1. Al3 As3 Ga3 P1 Sb2 (space group P31m): r2SCAN+D3(BJ) enthalpy of formation -0.4 eV atom⁻¹
2. Al1 Ga2 In3 N6 (space group P31m): DFT-r2SCAN enthalpy of formation -0.4 eV atom⁻¹
3. WZ indium monophosphide: DFT-PBEsol (remark: doubtful: it includes the strain energy of another functional's geometry) enthalpy of formation -0.2 eV atom⁻¹; vs measured: InP (F-43m): formation enthalpy = -88.7 kJ/mol, or -0.46 eV/atom (298 K)
4. BaSrTiSnO6 (space group I-4): DFT-PBE (remark: doubtful: it includes the strain energy of another functional's geometry) enthalpy of formation -2.6 eV atom⁻¹
5. Ca1 Ga4 (space group C2/m): MACE-MPA-0 (machine-learned potential) enthalpy of formation -0.4 eV atom⁻¹
6. ordered InSe0.5S0.5 (space group P-3m1): PBE+D3(BJ)-ATM enthalpy of formation -0.5 eV atom⁻¹
7. C3 Hf1 Zr2 (space group Immm): DFT-r2SCAN (remark: doubtful: it includes the strain energy of another functional's geometry) enthalpy of formation -1.1 eV atom⁻¹
8. ordered Zr0.5Hf0.5C (space group R-3m): PET-OMat-S (machine-learned potential) enthalpy of formation -1.0 eV atom⁻¹
9. In1 N3 Sc1 Y1 (space group Imm2): DFT-PBE enthalpy of formation -1.0 eV atom⁻¹
10. Co2NiCu2 (space group Immm): DFT-PBEsol enthalpy of formation 0.1 eV atom⁻¹
11. Nowotny–Juza lithium zinc phosphide: WC enthalpy of formation -0.5 eV atom⁻¹
12. ordered WSe1.5S0.5 (space group Cm), sheet, 1L: DFT (LDA) (remark: doubtful: it includes the strain energy of another functional's geometry) enthalpy of formation -0.6 eV atom⁻¹
13. Cd1 P2 S6 Sn1 (space group R-3), sheet, 1L: DFT-r2SCAN (remark: doubtful: it includes the strain energy of another functional's geometry) enthalpy of formation -0.4 eV atom⁻¹
14. CoNiCu (space group Imm2): DFT-PBE (remark: doubtful: it includes the strain energy of another functional's geometry) enthalpy of formation 0.1 eV atom⁻¹
15. ordered AlAs0.75P0.25 (space group P6_3mc): DFT-PBEsol enthalpy of formation -0.5 eV atom⁻¹
16. Sb1 Se2 Te2 Ti1 (space group Pm): PBE+D3(BJ) enthalpy of formation -0.5 eV atom⁻¹